GGA-PBEsol run on zirconium silicon selenide (ZrSiSe) [#129], (100) surface, 9.0-Å-thick slab finished: surface formation energy = 1.76 J m⁻²
GGA-PBEsol run on Ga5AlAs6 (gallium aluminum arsenide) [#146], arsenic-site sulfur (S_As) (site 3 of 4), 1 in every 12 substituted (remark: doubtful: it includes the strain energy of another functional's geometry) finished: ΔE_sub = 0.24 eV
GGA-PBEsol run on ordered Mg0.25Cd0.5Zn0.25S [#156], neutral magnesium monovacancy (V_Mg), supercell of 32 atoms finished: mean outward NN displacement Δr around the defect = -0.017 angstrom, largest displacement magnitude among host-lattice atoms = 0.088 angstrom
r²SCAN run on YScN2 (yttrium scandium nitride) [#129], (100) surface, 8.4-Å-thick slab finished: surface formation energy = 2.57 J m⁻²
PET-MAD-S 1.6 (machine-learned potential) run on ordered Hf0.5Zr0.25Ti0.25S2 [#10], 2D sheet, 1L (remark: doubtful: it includes the strain energy of another functional's geometry) finished: heat of formation = -1.73 eV/atom
r2SCAN+D3(BJ) run on ordered CdSe0.5Te0.5 [#115], tellurium-site antimony (Sb_Te), dopant: Sb, 25% finished: calculated maximum bandgap in the neighbourhood of the Fermi energy = 0.581 eV, calculated energy gap between occupied and unoccupied states = 0.000 eV
DFT-LDA run on ZnCdAl4O8 [F-43m] finished: calculated maximum bandgap in the neighbourhood of the Fermi energy = 3.108 eV, calculated energy gap between occupied and unoccupied states = 3.108 eV
r²SCAN run on ordered TiTa0.5Nb0.5Ru2 [#166] finished: N(E) within ~0.4 eV of E_F = 1.058 states/eV per atom